Simulation summary

Compound, Symmetry, Case, Theory, Remark, Substitution energy E_sub [eV]
monoclinic ordered W₀.₂₅Mo₀.₇₅N, "Cm, No. 8", "Zr(W) (site 1 of 2), 1 in 4", PET-OMAD-S (machine-learned potential), doubtful, -2.21
rhombohedral C₂NbTi, "R3̄m, No. 166", "Mo(Ti), 1 in 7", DFT (PBEsol), -, 1.84
β-tin Si, "I4₁/amd, No. 141", "Pb(Si), 1 in 32", rVV10, doubtful: it includes the strain energy of another functional's geometry, 1.00
monoclinic BaIO₂Sc, "C2/c, No. 15", "Te(I), 1 in 6", PW91, doubtful: it includes the strain energy of another functional's geometry, 2.21
rhombohedral CaCl₂, "R3̄m, No. 166", "Se(Cl), 1 in 32", r2SCAN+D3(BJ), -, 3.74
SnGe2SeTe2, P3m1, "Br substituting for Se, 1 in 4", PET-OMat-S (machine-learned potential), -, 0.16
monoclinic GeSSeSn, "Pm, No. 6", "Ga(Ge) (next to 3 S), 1 in 8", DFT (PBEsol), doubtful: it includes the strain energy of another functional's geometry, 0.26
sinoite (N₂OSi₂), -, "Bi(Si), 1 in 12", DFT (PBE), -, 7.06
trigonal AlGa₅N₃P₃, "P3m1, No. 156", "Si(N) (next to 3 Al and 1 Ga), 1 in 9", DFT (PBEsol), doubtful, 2.46
monoclinic AuCa₂N, "P2₁/m, No. 11", "O(N), 1 in 8", MACE-MPA-0 (machine-learned potential), -, -4.38
hexagonal ordered Ta₀.₇₅Nb₀.₂₅C, "P6̄m2, No. 187", "O(C) (next to 5 Ta), 1 in 16", DFT (LDA), doubtful: it includes the strain energy of another functional's geometry, -2.41
rutile GeO₂, "P4₂/mnm, No. 136", "Sb(Ge), under -2% of biaxial strain in the (001) plane, 1 in 8", SevenNet-l3i5 (machine-learned potential), -, 1.87